Calculations on Sc in place of one Al atom in the top plane of the Al/Sc-terminated Al3Sc(111) surface with RPBE on rescaled rev-vdW-DF2 geometries (remark: the same calculation in rev-vdW-DF2 missed its lab check on pure metals) yield an energy to replace one aluminum atom with scandium using the elemental solids as reservoirs of 0.29 eV and an E_seg (vs. equivalent site 4.9 Å deep, negative when this site is preferred) of -0.46 eV.
With rev-vdW-DF2, we obtain for As in place of one Ti atom 0.6 Å below the Si/Ti-terminated C54-TiSi2(131) surface (axes a < b < c, As relaxes off the site) (remark: this method missed its lab check on pure metals; metastable, as the impurity lies lower away from the site) a formation energy of substitutional As at the Ti site relative to AsH3(g) − 3/2 H2(g) and Ti(s) of 1.29 eV and an E_seg (vs. equivalent site 4.6 Å deep, negative when this site is preferred) of -1.80 eV.
Calculations on substitutional As at the Ru site 0.2 Å below the Ru/Si-terminated (110) surface of CsCl-type RuSi (As shifts off the site during geometry optimization) with RPBE on rescaled rev-vdW-DF2 geometries (remark: the same calculation in rev-vdW-DF2 missed its lab check on pure metals; metastable, as the impurity lies lower away from the site) yield a formation energy of substitutional As at the Ru site relative to AsH3(g) − 3/2 H2(g) and Ru(s) of 0.98 eV and an E_seg (vs. equivalent site 4.2 Å deep, negative when this site is preferred) of -2.97 eV.
With BEEF-vdW on rescaled rev-vdW-DF2 geometries, we obtain for one molybdenum atom incorporated on the iridium sublattice of IrSi at 3.5 Å below the silicon-terminated (011) face (b < a < c setting) (remark: the same calculation in rev-vdW-DF2 missed its lab check on pure metals) an energy to replace one iridium atom with molybdenum using the elemental solids as reservoirs of 1.34 eV.
With rev-vdW-DF2, we obtain for substitutional Br at a site 4.5 Å below the Ti(0001) surface (remark: this method missed its lab check on pure metals; magnetic, but relaxed without spin) a Br_Ti defect formation energy with chemical potentials fixed by gas-phase HBr minus ½ H2 for Br and the elemental solid for Ti of 0.64 eV.
Calculations on one nitrogen atom incorporated on the silicon sublattice of ScSi at 5.4 Å below the scandium-terminated (010) face (axes c < a < b, N relaxes off the site) with rev-vdW-DF2 (remark: this method missed its lab check on pure metals) yield a formation energy of substitutional N at the Si site relative to NH3(g) − 3/2 H2(g) and Si(s) of 1.56 eV.
With BEEF-vdW on rescaled rev-vdW-DF2 geometries, we obtain for the Ta_Si defect 0.6 Å beneath the Co/Si-terminated (100) surface of CoSi (remark: the same calculation in rev-vdW-DF2 missed its lab check on pure metals; the clean slab may be magnetic) an energy to replace one silicon atom with tantalum using the elemental solids as reservoirs of 0.88 eV.
With RPBE on rescaled rev-vdW-DF2 geometries, we obtain for substitutional In at a site 5.4 Å below the Cu(100) surface (remark: the same calculation in rev-vdW-DF2 missed its lab check on pure metals) a formation energy of substitutional In at the Cu site relative to InH3(g) − 3/2 H2(g) and Cu(s) of -1.37 eV.
Calculations on one Cl-for-Al substitution 4.0 Å deep in Al3Ti(110) with Al termination with r2SCAN+rVV10 on rescaled rev-vdW-DF2 geometries (remark: the same calculation in rev-vdW-DF2 missed its lab check on pure metals) yield a Cl_Al defect formation energy with chemical potentials fixed by gas-phase HCl minus ½ H2 for Cl and the elemental solid for Al of 1.75 eV.
With r2SCAN+rVV10 on rescaled rev-vdW-DF2 geometries, we obtain for Sn in place of one Si atom in the top plane of the Co/Si-terminated CoSi2(110) surface (remark: the same calculation in rev-vdW-DF2 missed its lab check on pure metals) a substitutional defect formation energy with chemical potentials from solid α-Sn and solid Si of 0.03 eV and an E_seg (vs. equivalent site 3.8 Å deep, negative when this site is preferred) of -1.74 eV.
With rev-vdW-DF2, we obtain for a substitutional cobalt impurity on a host site 4.6 Å below the stepped (211) face of iridium (remark: this method missed its lab check on pure metals) a substitution energy E_sub (Co from FM bulk Co, Ir to bulk Ir) of 0.22 eV.
Calculations on Si substituting for one Al atom at a depth of 2.2 Å in Al/Rh-terminated RhAl(110) with r2SCAN+rVV10 on rescaled rev-vdW-DF2 geometries (remark: the same calculation in rev-vdW-DF2 missed its lab check on pure metals) yield an energy to replace one aluminum atom with silicon using the elemental solids as reservoirs of 0.52 eV and an E_seg (vs. equivalent site 4.3 Å deep, negative when this site is preferred) of -0.29 eV.
With rev-vdW-DF2, we obtain for one iodine atom incorporated on the silicon sublattice in the outermost plane of the silicon-terminated (021) face of ZrSi2 (axes c < a < b, I relaxes off the site) (remark: this method missed its lab check on pure metals) an I_Si defect formation energy with chemical potentials fixed by gas-phase HI minus ½ H2 for I and the elemental solid for Si of -2.03 eV and an E_seg (vs. equivalent site 5.6 Å deep, negative when this site is preferred) of -4.82 eV.
With BEEF-vdW on rescaled rev-vdW-DF2 geometries, we obtain for one titanium atom replacing a host atom 1.7 Å beneath the (100) face of ferromagnetic nickel (remark: the same calculation in rev-vdW-DF2 missed its lab check on pure metals) a ΔE for host + Ti(s) → host with Ti replacing one Ni + Ni(s, ferromagnetic) of -1.62 eV and an E_seg (vs. equivalent site 5.2 Å deep, negative when this site is preferred) of -0.16 eV.
With BEEF-vdW on rescaled rev-vdW-DF2 geometries, we obtain for Ni in place of one W atom 3.1 Å below the W(100) surface (remark: the same calculation in rev-vdW-DF2 missed its lab check on pure metals) a substitution energy E_sub (Ni from FM bulk Ni, W to bulk W) of 1.26 eV and an E_seg (vs. equivalent site 4.6 Å deep, negative when this site is preferred) of 0.09 eV.
With rev-vdW-DF2, we obtain for S in place of one Al atom 5.3 Å below the Al-terminated Al3Ta(110) surface (remark: this method missed its lab check on pure metals) a S-for-Al substitutional energy with μ(S) = E(H2S, gas) − E(H2, gas) and μ(Al) = E(solid Al) per atom of 1.42 eV.
Calculations on P in place of one Nb atom 4.1 Å below the Si-terminated NbSi2(10-12) surface (P relaxes off the site) with BEEF-vdW on rescaled rev-vdW-DF2 geometries (remark: the same calculation in rev-vdW-DF2 missed its lab check on pure metals; metastable, as a structure with a displaced host atom lies lower) yield a formation energy of substitutional P at the Nb site relative to PH3(g) − 3/2 H2(g) and Nb(s) of 3.81 eV.
With RPBE on rescaled rev-vdW-DF2 geometries, we obtain for Ru substituting for one Si atom in the top layer of the Ni/Si-terminated NiSi(111) surface (lattice parameters b < a < c, Ru moves off the lattice site on relaxation) (remark: the same calculation in rev-vdW-DF2 missed its lab check on pure metals; a whole plane shifted sideways, so it may depend on the slab's size; metastable, as a structure with a displaced host atom lies lower) an energy to replace one silicon atom with ruthenium using the elemental solids as reservoirs of 1.45 eV and an E_seg (vs. equivalent site 4.9 Å deep, negative when this site is preferred) of -0.81 eV.
Calculations on substitutional Si at a site 3.0 Å below the Mo(100) surface with rev-vdW-DF2 (remark: this method missed its lab check on pure metals) yield an energy to replace one molybdenum atom with silicon using the elemental solids as reservoirs of -0.57 eV and an E_seg (vs. equivalent site 4.6 Å deep, negative when this site is preferred) of -0.50 eV.
With r2SCAN+rVV10 on rescaled rev-vdW-DF2 geometries, we obtain for substitutional Mo at a site 2.3 Å below the Ru(10-11) surface (remark: the same calculation in rev-vdW-DF2 missed its lab check on pure metals) an energy to replace one ruthenium atom with molybdenum using the elemental solids as reservoirs of -0.52 eV and an E_seg (vs. equivalent site 4.4 Å deep, negative when this site is preferred) of -0.26 eV.
With rev-vdW-DF2, we obtain for Al-terminated γ-TiAl(110) with one Al atom replaced by As at a depth of 5.5 Å (planes indexed using the cell with four atoms) (remark: this method missed its lab check on pure metals) a formation energy of substitutional As at the Al site relative to AsH3(g) − 3/2 H2(g) and Al(s) of -1.13 eV.
Calculations on Nb in place of one Ni atom 0.7 Å below the Si-terminated NiSi2(111) surface with BEEF-vdW on rescaled rev-vdW-DF2 geometries (remark: the same calculation in rev-vdW-DF2 missed its lab check on pure metals) yield a ΔE for host + Nb(s) → host with Nb replacing one Ni + Ni(s, ferromagnetic) of 1.40 eV.
With BEEF-vdW on rescaled rev-vdW-DF2 geometries, we obtain for one platinum atom incorporated on the tantalum sublattice of TaSi2 at 1.2 Å below the silicon-terminated (10-12) face (remark: the same calculation in rev-vdW-DF2 missed its lab check on pure metals) an energy to replace one tantalum atom with platinum using the elemental solids as reservoirs of 0.23 eV and an E_seg (vs. equivalent site 4.2 Å deep, negative when this site is preferred) of -1.50 eV.
With BEEF-vdW on rescaled rev-vdW-DF2 geometries, we obtain for one titanium atom incorporated on the molybdenum sublattice of Mo3Si at 4.1 Å below the silicon-terminated (110) face (remark: the same calculation in rev-vdW-DF2 missed its lab check on pure metals) an energy to replace one molybdenum atom with titanium using the elemental solids as reservoirs of -0.77 eV.